[r²SCAN] Na3PO4 (sodium orthophosphate) (P-43n): enthalpy of formation = -2.3 eV atom⁻¹ [expt.: Na3PO4 (P-421c): formation enthalpy = -1917.4 kJ/mol (298 K)]